Relaxed structures from a DFT study of the reaction Y-O-H* + GaMe3 → Y-O-GaMe2* + CH4 (next cycle's ligand exchange; following O-H* + YCp3 → O-Y(C5H5)2* + CpH and then O-Y(C5H5)2* + H2O → O-Y(C5H5)(OH)* + CpH and then O-Y(C5H5)(OH)* + H2O → O-Y(OH)2* + CpH; the grafted Y is bonded to three O and one OH of the surface) on α-cristobalite SiO2(101) with 4.9 single silanols per nm²

They can include metastable forms, forms that only their symmetry keeps from distorting, and reference structures, such as a clean host or a free molecule. Many lattices were held, and may come from another functional. Learned potentials proposed many of the starting structures, and made any amorphous part.

A slab (2 C, 1 Ga, 22 H, 66 O, 32 Si and 1 Y atoms), relaxed in r2SCAN+rVV10 with the first 40 atoms held:
124
Lattice="12.8567 0 0 -2.0524 12.6918 0 0 0 27.5" pbc="T T F"
H 7.08 2.814 6
H 3.353 5.987 6
H -0.375 9.16 6
H 8.755 12.333 6
H 1.73 0.184 6.474
H 10.859 3.357 6.474
H 7.132 6.53 6.474
H 3.405 9.703 6.474
O 5.86 1.102 7.332
O 2.133 4.275 7.332
O 11.262 7.448 7.332
O 7.535 10.621 7.332
Si 6.589 2.542 7.355
Si 2.862 5.715 7.355
Si -0.866 8.888 7.355
Si 8.264 12.061 7.355
Si 2.254 0.294 7.843
O 9.266 0.518 7.774
Si 11.383 3.467 7.843
O 5.539 3.691 7.774
Si 7.656 6.64 7.843
O 1.812 6.864 7.774
Si 3.929 9.813 7.843
O 10.942 10.037 7.774
O 0 2.816 7.898
O 9.129 5.989 7.898
O 5.402 9.162 7.898
O 1.675 12.335 7.898
Si 5.232 0.017 8.345
O 2.383 1.84 8.29
Si 1.505 3.19 8.345
O 11.512 5.013 8.29
Si 10.634 6.363 8.345
O 7.785 8.186 8.29
Si 6.907 9.536 8.345
O 4.058 11.358 8.29
O 7.806 2.577 8.414
O 4.078 5.75 8.414
O 0.351 8.923 8.414
O 9.48 12.096 8.414
Si 9.103 1.722 8.84
O 10.41 2.67 8.869
Si 5.382 4.898 8.851
O 6.682 5.854 8.861
Si 1.649 8.064 8.855
O 2.954 9.019 8.864
Si 10.777 11.237 8.859
O -0.775 12.191 8.864
O 10.65 7.01 9.822
O 6.96 10.199 9.808
O 5.275 0.584 9.87
O 1.518 3.768 9.855
O 8.848 1.143 10.322
O 1.446 7.471 10.342
O 5.222 4.351 10.357
O 10.549 10.684 10.36
O 5.419 8.536 11.143
O 9.219 5.32 11.229
Si 6.233 9.93 11.208
Si 4.519 0.396 11.286
O 0.038 2.154 11.341
Si 0.874 3.547 11.319
Si 9.983 6.75 11.262
O 1.603 11.728 11.277
O 5.196 11.145 11.488
O 3.657 1.713 11.597
O -0.128 4.785 11.615
O 8.939 7.938 11.601
Si 9.334 1.344 11.845
Si 5.671 4.607 11.893
Si 1.907 7.726 11.877
Si 11.011 10.853 11.908
O 10.776 0.653 12.042
O 3.387 7.119 12.121
O -0.392 10.211 12.123
O 7.133 3.976 12.178
O 2.011 9.293 12.212
O 9.485 2.894 12.256
O 5.808 6.184 12.251
Si 4.925 7.53 12.324
O -1.759 12.411 12.345
Si 12.297 1.088 12.4
Si 8.695 4.301 12.384
O 11.143 6.769 12.387
O 7.355 9.932 12.371
Si 1.142 10.651 12.44
O 5.62 0.268 12.539
O 2.01 3.542 12.464
Si -0.382 5.917 12.746
Si 8.677 9.065 12.737
Si 5.01 12.197 12.687
O 8.234 0.597 12.778
Si 3.403 2.776 12.831
O 4.585 3.895 12.826
O 0.873 6.931 12.838
O 9.937 10.067 12.84
O 5.147 8.319 13.747
O 8.972 4.978 13.841
O 12.365 1.817 13.858
O 1.395 11.262 13.878
H 4.908 10.376 14.036
H 9.897 4.97 14.135
H 6.036 8.239 14.127
O 4.959 11.35 14.099
O 3.389 2.015 14.217
O -0.743 5.201 14.168
O 8.291 8.349 14.151
H 8.664 7.476 14.324
H -0.302 4.363 14.353
H 11.858 1.411 14.569
Y 4.298 0.231 14.891
H 7.755 12.564 15.11
H 8.955 1.419 15.364
C 9.181 0.445 15.804
O 5.967 0.324 16.139
Ga 5.488 12.108 16.175
H 9.745 0.594 16.729
H 6.312 9.732 16.695
H 4.538 9.792 16.749
C 5.453 10.332 17.009
O 3.652 0.37 17.18
H 4.651 0.439 17.249
H 3.261 1.143 17.599
H 5.491 10.41 18.1

A slab (2 C, 1 Ga, 22 H, 66 O, 32 Si and 1 Y atoms), relaxed in r2SCAN+rVV10 with the first 40 atoms held:
124
Lattice="12.8567 0 0 -2.0524 12.6918 0 0 0 27.5" pbc="T T F"
H 7.08 2.814 6
H 3.353 5.987 6
H -0.375 9.16 6
H 8.755 12.333 6
H 1.73 0.184 6.474
H 10.859 3.357 6.474
H 7.132 6.53 6.474
H 3.405 9.703 6.474
O 5.86 1.102 7.332
O 2.133 4.275 7.332
O 11.262 7.448 7.332
O 7.535 10.621 7.332
Si 6.589 2.542 7.355
Si 2.862 5.715 7.355
Si -0.866 8.888 7.355
Si 8.264 12.061 7.355
Si 2.254 0.294 7.843
O 9.266 0.518 7.774
Si 11.383 3.467 7.843
O 5.539 3.691 7.774
Si 7.656 6.64 7.843
O 1.812 6.864 7.774
Si 3.929 9.813 7.843
O 10.942 10.037 7.774
O 0 2.816 7.898
O 9.129 5.989 7.898
O 5.402 9.162 7.898
O 1.675 12.335 7.898
Si 5.232 0.017 8.345
O 2.383 1.84 8.29
Si 1.505 3.19 8.345
O 11.512 5.013 8.29
Si 10.634 6.363 8.345
O 7.785 8.186 8.29
Si 6.907 9.536 8.345
O 4.058 11.358 8.29
O 7.806 2.577 8.414
O 4.078 5.75 8.414
O 0.351 8.923 8.414
O 9.48 12.096 8.414
Si 9.104 1.722 8.841
Si 5.382 4.898 8.85
O 10.41 2.671 8.868
O 6.682 5.854 8.862
Si 1.649 8.064 8.854
O 2.953 9.019 8.864
Si 10.777 11.237 8.859
O -0.775 12.192 8.864
O 10.653 7.012 9.821
O 6.96 10.198 9.808
O 5.267 0.585 9.872
O 1.515 3.773 9.851
O 8.86 1.146 10.326
O 1.447 7.463 10.339
O 5.22 4.349 10.355
O 10.549 10.685 10.361
O 5.412 8.546 11.146
O 9.218 5.326 11.227
Si 6.231 9.937 11.209
Si 4.52 0.394 11.293
O 0.043 2.157 11.349
Si 0.868 3.556 11.314
Si 9.982 6.755 11.26
O 1.599 11.729 11.283
O 5.201 11.159 11.482
O 3.656 1.71 11.616
O -0.142 4.788 11.606
O 8.938 7.944 11.595
Si 9.336 1.352 11.853
Si 5.674 4.611 11.889
Si 1.908 7.719 11.872
Si 11.013 10.852 11.908
O 10.778 0.665 12.064
O 3.388 7.113 12.12
O -0.392 10.206 12.122
O 7.134 3.978 12.174
O 5.812 6.188 12.241
O 2.011 9.287 12.198
O 9.489 2.904 12.259
Si 4.924 7.532 12.323
O -1.755 12.411 12.343
Si 12.305 1.09 12.407
Si 8.694 4.308 12.383
O 11.14 6.775 12.388
O 7.354 9.934 12.371
Si 1.144 10.643 12.441
O 5.62 0.266 12.546
O 2.011 3.57 12.45
Si -0.388 5.919 12.741
Si 8.676 9.067 12.735
Si 5.013 12.2 12.693
O 8.23 0.609 12.779
Si 3.395 2.796 12.827
O 4.588 3.901 12.826
O 0.872 6.926 12.834
O 9.935 10.07 12.84
O 8.966 4.991 13.839
O 5.146 8.311 13.751
O 12.394 1.813 13.871
O 1.4 11.238 13.883
H 4.926 10.37 14.034
H 9.889 4.983 14.137
H 6.036 8.233 14.131
O 8.293 8.345 14.147
O 4.99 11.343 14.095
O 3.342 2.062 14.227
O -0.744 5.193 14.161
H -0.334 4.333 14.315
H 8.657 7.466 14.31
H 11.873 1.413 14.576
Y 4.264 0.224 14.912
H 7.713 12.643 15.187
H 8.848 1.469 15.377
C 9.095 0.514 15.846
H 2.391 1.691 15.903
O 5.886 0.283 16.113
Ga 5.429 12.123 16.188
O 2.551 0.897 16.452
H 4.582 9.756 16.71
H 6.358 9.791 16.736
H 9.623 0.708 16.785
C 5.454 10.342 17.014
H 2.749 1.199 17.344
H 5.437 10.414 18.106

A slab (2 C, 1 Ga, 22 H, 66 O, 32 Si and 1 Y atoms), relaxed in r2SCAN+rVV10 with the first 40 atoms held:
124
Lattice="12.8567 0 0 -2.0524 12.6918 0 0 0 27.5" pbc="T T F"
H 7.08 2.814 6
H 3.353 5.987 6
H -0.375 9.16 6
H 8.755 12.333 6
H 1.73 0.184 6.474
H 10.859 3.357 6.474
H 7.132 6.53 6.474
H 3.405 9.703 6.474
O 5.86 1.102 7.332
O 2.133 4.275 7.332
O 11.262 7.448 7.332
O 7.535 10.621 7.332
Si 6.589 2.542 7.355
Si 2.862 5.715 7.355
Si -0.866 8.888 7.355
Si 8.264 12.061 7.355
Si 2.254 0.294 7.843
O 9.266 0.518 7.774
Si 11.383 3.467 7.843
O 5.539 3.691 7.774
Si 7.656 6.64 7.843
O 1.812 6.864 7.774
Si 3.929 9.813 7.843
O 10.942 10.037 7.774
O 0 2.816 7.898
O 9.129 5.989 7.898
O 5.402 9.162 7.898
O 1.675 12.335 7.898
Si 5.232 0.017 8.345
O 2.383 1.84 8.29
Si 1.505 3.19 8.345
O 11.512 5.013 8.29
Si 10.634 6.363 8.345
O 7.785 8.186 8.29
Si 6.907 9.536 8.345
O 4.058 11.358 8.29
O 7.806 2.577 8.414
O 4.078 5.75 8.414
O 0.351 8.923 8.414
O 9.48 12.096 8.414
Si 9.104 1.722 8.84
O 10.41 2.671 8.869
Si 5.383 4.898 8.851
O 6.682 5.854 8.862
Si 1.649 8.064 8.854
O 2.954 9.019 8.865
Si 10.777 11.237 8.859
O -0.775 12.191 8.865
O 10.65 7.009 9.823
O 6.959 10.199 9.808
O 5.273 0.583 9.871
O 1.517 3.768 9.855
O 8.853 1.143 10.322
O 1.446 7.471 10.342
O 5.222 4.351 10.357
O 10.547 10.685 10.36
O 5.417 8.537 11.144
O 9.214 5.323 11.231
Si 6.232 9.931 11.209
Si 4.516 0.396 11.286
O 0.035 2.155 11.343
Si 0.872 3.548 11.319
Si 9.981 6.751 11.263
O 1.598 11.729 11.277
O 5.195 11.147 11.49
O 3.656 1.714 11.597
O -0.13 4.787 11.614
O 8.939 7.94 11.601
Si 9.333 1.346 11.847
Si 5.67 4.608 11.894
Si 1.906 7.726 11.877
Si 11.009 10.854 11.908
O 10.774 0.656 12.053
O 3.386 7.12 12.124
O -0.395 10.209 12.123
O 7.131 3.976 12.181
O 2.009 9.293 12.212
O 9.485 2.897 12.255
O 5.806 6.184 12.252
Si 4.923 7.531 12.326
O -1.759 12.412 12.346
Si 12.297 1.09 12.404
Si 8.692 4.303 12.386
O 11.14 6.768 12.39
O 7.353 9.933 12.372
Si 1.139 10.65 12.44
O 5.616 0.267 12.54
O 2.007 3.545 12.463
Si -0.384 5.917 12.746
Si 8.676 9.067 12.737
Si 5.008 12.2 12.688
O 8.229 0.603 12.776
Si 3.4 2.779 12.83
O 4.583 3.896 12.827
O 0.871 6.932 12.838
O 9.935 10.071 12.84
O 5.145 8.319 13.75
O 8.97 4.976 13.844
O 12.372 1.816 13.863
O 1.389 11.26 13.879
H 4.912 10.384 14.045
H 9.895 4.969 14.137
H 6.035 8.238 14.129
O 4.965 11.359 14.103
O 3.382 2.019 14.216
O -0.739 5.199 14.168
O 8.291 8.353 14.151
H -0.298 4.359 14.347
H 8.668 7.482 14.327
H 11.854 1.419 14.571
Y 4.287 0.234 14.889
H 7.752 12.615 15.121
H 8.928 1.459 15.355
C 9.165 0.493 15.805
O 5.953 0.331 16.138
Ga 5.485 12.135 16.173
H 9.719 0.659 16.733
H 6.341 9.769 16.684
H 4.566 9.808 16.751
C 5.476 10.358 17.006
O 3.631 0.418 17.173
H 4.628 0.484 17.252
H 3.241 1.209 17.557
H 5.521 10.435 18.096

A slab (2 C, 1 Ga, 22 H, 66 O, 32 Si and 1 Y atoms), relaxed in r2SCAN+rVV10 with the first 40 atoms held:
124
Lattice="12.8567 0 0 -2.0524 12.6918 0 0 0 27.5" pbc="T T F"
H 7.08 2.814 6
H 3.353 5.987 6
H -0.375 9.16 6
H 8.755 12.333 6
H 1.73 0.184 6.474
H 10.859 3.357 6.474
H 7.132 6.53 6.474
H 3.405 9.703 6.474
O 5.86 1.102 7.332
O 2.133 4.275 7.332
O 11.262 7.448 7.332
O 7.535 10.621 7.332
Si 6.589 2.542 7.355
Si 2.862 5.715 7.355
Si -0.866 8.888 7.355
Si 8.264 12.061 7.355
Si 2.254 0.294 7.843
O 9.266 0.518 7.774
Si 11.383 3.467 7.843
O 5.539 3.691 7.774
Si 7.656 6.64 7.843
O 1.812 6.864 7.774
Si 3.929 9.813 7.843
O 10.942 10.037 7.774
O 0 2.816 7.898
O 9.129 5.989 7.898
O 5.402 9.162 7.898
O 1.675 12.335 7.898
Si 5.232 0.017 8.345
O 2.383 1.84 8.29
Si 1.505 3.19 8.345
O 11.512 5.013 8.29
Si 10.634 6.363 8.345
O 7.785 8.186 8.29
Si 6.907 9.536 8.345
O 4.058 11.358 8.29
O 7.806 2.577 8.414
O 4.078 5.75 8.414
O 0.351 8.923 8.414
O 9.48 12.096 8.414
Si 9.105 1.722 8.843
Si 5.376 4.892 8.847
O 10.409 2.675 8.869
O 6.683 5.845 8.866
Si 1.652 8.064 8.857
O 2.956 9.019 8.865
Si 10.778 11.24 8.854
O -0.775 12.194 8.868
O 5.275 0.649 9.828
O 1.547 3.808 9.831
O 10.673 6.976 9.838
O 6.908 10.188 9.827
O 8.901 1.144 10.337
O 5.162 4.306 10.331
O 1.467 7.48 10.352
O 10.553 10.693 10.36
O 1.785 11.669 11.244
Si 4.605 0.399 11.275
O 0.134 2.171 11.337
Si 0.945 3.583 11.303
O 9.273 5.321 11.334
Si 10.053 6.738 11.302
O 5.57 8.467 11.267
Si 6.301 9.907 11.295
O 3.614 1.622 11.615
O -0.085 4.789 11.617
O 9.029 7.938 11.634
O 5.25 11.065 11.715
Si 9.439 1.324 11.847
Si 5.699 4.483 11.846
Si 1.996 7.691 11.874
Si -1.745 10.833 11.875
O 10.909 0.68 12.013
O 7.172 3.818 11.98
O -0.281 10.192 11.991
O 3.468 7.053 12.06
O 5.865 6.043 12.238
O 9.567 2.876 12.285
O 2.105 9.25 12.255
O -1.633 12.39 12.341
O 5.785 0.399 12.4
Si 12.432 1.069 12.371
O 2.103 3.6 12.415
Si 8.681 4.228 12.362
O 11.221 6.758 12.421
Si 5.008 7.41 12.369
O 7.503 9.957 12.379
Si 1.244 10.623 12.383
O 8.415 0.543 12.819
Si 3.417 2.716 12.822
O 4.693 3.727 12.84
Si -0.296 5.908 12.768
Si 8.799 9.076 12.763
Si 5.072 12.274 12.772
O 0.973 6.896 12.852
O 10.086 10.052 12.862
O 1.383 11.27 13.824
O 12.572 1.644 13.913
O 8.809 4.889 13.859
O 5.149 8.048 13.856
H -0.281 2.604 14.036
O 3.219 1.999 14.215
O -0.527 5.136 14.191
H 6.045 8.189 14.187
O 8.449 8.369 14.191
H 8.754 7.462 14.308
O 4.939 11.723 14.32
H 6.697 2.365 14.5
H 11.428 5.192 14.527
H 4.243 11.07 14.48
H 8.38 4.363 14.55
H 0.539 0.81 15.15
H 8.363 2.165 15.122
Y 3.359 0.163 15.218
C 7.301 2.15 15.387
O 1.055 0.294 15.824
H 7.1 2.926 16.135
Ga 6.825 0.397 16.181
H -1.624 12.39 16.245
O 5.05 0.074 16.307
H 6.917 11.868 16.861
C 5.94 12.017 17.328
H 5.492 11.04 17.516
H 6.098 12.507 18.293
